crystal  space group  case  method  remark  log₁₀ Dtr of Cu (or upper bound) at 600 K for a vacancy fraction of 4% on its sublattice (classical MD, DFT-corrected potential) [cm²/s]  log σ_ion (or upper bound) for Cu from DFT-corrected MLIP MD at T = 600 K and 4% Cu-site vacancy concentration [S/cm]
Cu₃B₇O₁₂  F-43c  element: Cu, temperature: 600, vacancies: 4  PET-MAD corrected by r2SCAN+U, by classical dynamics  an upper limit  -7.28  -2.70